Computed values

* Sc7BCl12 (R-3), Ti substituting for Sc (next to 6 Cl), 1 in 14: r²SCAN (remark: doubtful) largest spin moment on one atom 1.685 μB
* hexagonal VTa$_{3}$N$_{4}$(11-20) surface (P-6m2), 7.2 Å thick: GGA-PBEsol largest spin moment on one atom 0.833 μB
* trigonal NiSn$_{2}$F$_{6}$(10-10) surface (P-3), 15.2 Å thick: GGA-PBEsol largest spin moment on one atom 1.651 μB
* SrMnZrN3, (110) film, about 9 Å thick (on the ordered crystal's own axes), with Ca for the outermost Sr: HSE largest spin moment on one atom 2.394 μB
* Mn2Cr3FeO8 (R-3m): GGA-PBEsol largest spin moment on one atom 3.701 μB
* cubic HoOH(110) surface (F-43m), 5.5 Å thick: r²SCAN largest spin moment on one atom 3.918 μB
* natisite-type TiNa$_{2}$GeO$_{5}$, neutral hydrogen interstitial, simulation box of 36 atoms: mTASK (remark: doubtful: differences from other cells or methods may come from unequal k-meshes, smearings or other settings) largest spin moment on one atom 0.978 μB
* wolframite-type magnesium tungstate (P2/c), iridium incorporated on the tungsten sublattice, 1-in-8 replacement: SOGGA11 (remark: doubtful: differences from other cells or methods may come from unequal k-meshes, smearings or other settings) largest spin moment on one atom 1.365 μB